Computed values

crystal & case & method & remark & lowest segregation energy, referenced to a substitutional site in bulk RuAl (negative values favour segregation) [eV] \\
\hline
Si substituting for Al at the Σ5 (310)[001] symmetric tilt grain boundary in CsCl-type RuAl & one solute atom per 0.84 nm² & RPBE & not checked against measurements & -0.28 \\